Calculated properties

Fe₃Ni₄Al intermetallic (I4/mmm, No. 139) by PBEsol+DMFT → largest long-lived d-shell local moment in the paramagnetic state 2.126 μ_B, largest unscreened (instantaneous) d-shell local moment 2.519 μ_B
Ir2Co (I4/mmm), (001) surface, 10.9 Å film by PBEsol+DMFT → largest long-lived d-shell local moment in the paramagnetic state 0.573 μ_B, largest unscreened (instantaneous) d-shell local moment 1.598 μ_B, mass enhancement factor 1.399
WPt₂Ni intermetallic (I4/mmm, No. 139), (100) surface plane, 3.8 Å slab by PBEsol+DMFT → largest long-lived d-shell local moment in the paramagnetic state 0.230 μ_B, largest unscreened (instantaneous) d-shell local moment 1.054 μ_B, mass enhancement factor 1.271
chalcopyrite AlCuTe₂, Fe_Cu defect, 1/8 substitution by PBEsol+DMFT → largest long-lived d-shell local moment in the paramagnetic state 2.850 μ_B, largest unscreened (instantaneous) d-shell local moment 2.906 μ_B
CCr₂N₃W₂ (P-6m2, No. 187) by PBEsol+DMFT → largest long-lived d-shell local moment in the paramagnetic state 0.308 μ_B, largest unscreened (instantaneous) d-shell local moment 1.927 μ_B
SrCu₄Sn intermetallic (F-43m, No. 216), Mn_Cu defect, 1/16 substitution by PBEsol+DMFT → largest long-lived d-shell local moment in the paramagnetic state 3.606 μ_B, largest unscreened (instantaneous) d-shell local moment 3.702 μ_B
Li2MnSnSe4 (I-4), neutral Sn vacancy, 32-atom cell by PBEsol+DMFT → largest long-lived d-shell local moment in the paramagnetic state 4.692 μ_B, largest unscreened (instantaneous) d-shell local moment 4.727 μ_B
CCrMoSi₂Y₂(010) surface (Cm, No. 8), 5.6 Å slab by PBEsol+DMFT → largest long-lived d-shell local moment in the paramagnetic state 3.353 μ_B, largest unscreened (instantaneous) d-shell local moment 3.628 μ_B